DFT results

When zinc blende HgSe is calculated with rev-vdW-DF2, the calculated energy band gap is 0.00 eV. In experiments on HgSe (F-43m), the band gap is 0.0 eV (zero-gap material). We ran rev-vdW-DF2 on SiNH6F (space group R3m) (at 2 GPa) and found that its atomic volume is 9.1 Å³ per atom. When trigonal strontium lanthanum zinc silicide SrLaZn$_{2}$Si$_{2}$ (space group P$\bar{3}$m1, #164) is calculated with BLYP, the formation energy per atom is -0.57 eV per atom. When trigonal Pb$_{3}$Si$_{5}$C$_{6}$Ge$_{2}$ (space group P3m1, #156) is calculated with HSE06 (remark: doubtful: it includes the strain energy of another functional's geometry), the formation energy per atom is 0.60 eV per atom. When Ba4PtAu (space group C2/m) is calculated with PBEsol, the mean density of states in a window of roughly ±0.2 eV centred on E$_{F}$ is 0.690 states/eV per atom, the G$_{H}$ is 6.64 GPa, the modulus of elasticity (Hill average) is 17.21 GPa, the Poisson's ratio from the Hill-averaged bulk and shear moduli is 0.296, the v$_{L}$ (polycrystal) is 1.988 km s⁻¹ and the shear sound speed (polycrystalline) is 1.070 km s⁻¹. We ran OFR2 on U2Zr (space group P6/mmm) and found that its mean density of states in a window of roughly ±0.2 eV centred on E$_{F}$ is 1.988 states/eV per atom and its ⟨v$_{F}$⟩ is 2.004 10⁵ m/s. When SnReS4 (space group C2/m) is calculated with optB86b-vdW, the mean density of states in a window of roughly ±0.2 eV centred on E$_{F}$ is 0.689 states/eV per atom, the near-E$_{F}$ spin polarization is 42.04 % and the maximum local spin moment is 0.830 μ_B. We ran PET-MAD-S 1.6 (machine-learned potential) on LaRuIrAsP (space group C2221) and found that its atomic volume is 18.8 Å³ per atom. When Sc5Bi4S (space group I4/mmm) is calculated with PBEsol, the formation energy per atom is -0.92 eV per atom. We ran MACE-MPA-0 (machine-learned potential) on Sr2ZrAu3Sb4 (space group P-4m2) and found that its formation energy per atom is -0.57 eV per atom. We ran SevenNet-l3i5 (machine-learned potential) on Y3TaCo8 (space group R3m) and found that its atomic volume is 14.4 Å³ per atom. When orthorhombic MnFe$_{2}$Ni$_{5}$ intermetallic (space group Cmmm, #65) is calculated with MEAM (force field) (remark: without LO-TO splitting), the highest phonon wavenumber at q = 0 (without LO–TO splitting) is 288 cm^-1. We ran rSCAN on orthorhombic barium lutetium copper telluride BaLuCuTe$_{3}$ (space group Cmcm, #63) and found that its calculated min. direct gap is 1.101 eV. When tetragonal yttrium iron oxide Y$_{2}$FeO$_{4}$ (space group I4/mmm, #139) is calculated with BEEF-vdW, the magnetic moment per atom is 0.38 μ_B/atom. When tetragonal V$_{2}$RhPt intermetallic (space group P4/mmm, #123) is calculated with HISS, the mean density of states in a window of roughly ±0.2 eV centred on E$_{F}$ is 0.625 states/eV per atom and the ⟨v$_{F}$⟩ is 5.492 10⁵ m/s. We ran PBEsol on tetragonal hafnium molybdenum germanide Hf$_{2}$MoGe$_{2}$ (space group P4/mbm, #127) and found that its atomic volume is 17.0 Å³ per atom. We ran PBEsol+D3 on Al2Se3S2 (space group Cm) and found that its hole effective mass m$_{h}$* harmonically averaged over directions is 2.163 m0. When rhombohedral C$_{5}$N$_{4}$ (space group R3c, #161) (+2% biaxial strain in the (11-20) plane) is calculated with r2SCAN+D3(BJ), the median optical transition energy E$_{med}$ is 8.575 eV. When rhombohedral calcium tantalum zirconium oxide Ca$_{2}$TaZrO$_{6}$ (space group R3, #146) is calculated with OFR2, the atomic volume is 12.7 Å³ per atom. We ran HSE06 on trigonal Ba$_{3}$SSe$_{2}$ (space group P$\bar{3}$m1, #164) (+2% biaxial strain in the (11-20) plane, other dimensions held) and found that its ⟨d$_{NN}$⟩ is 3.298 Å, its distance from selenium to the closest atom in its first coordination shell is 3.334 Å and its longest Se bond length in the first coordination shell is 3.363 Å. When monoclinic Ba$_{2}$SOCl$_{2}$ (space group C2, #5) is calculated with r2SCAN+D3(BJ), the formation energy per atom is -2.49 eV per atom. We ran PBEsol on SnPb4S3Se2 (space group I4/mmm) (remark: without LO-TO splitting) and found that its highest phonon wavenumber at q = 0 (without LO–TO splitting) is 209 cm^-1. When tetragonal ZrIr$_{8}$ intermetallic (space group I4/mmm, #139) is calculated with r2SCAN, the calculated energy band gap is 0.00 eV. When orthorhombic gallium aluminum arsenide GaAl$_{5}$As$_{6}$ (space group Pmm2, #25) (+2.4% biaxial strain in the (001) plane) is calculated with PBEsol, the longest Al bond length in the first coordination shell is 2.482 Å and the ε$_{zz}$ (z normal to the (001) plane) is -2.472 %.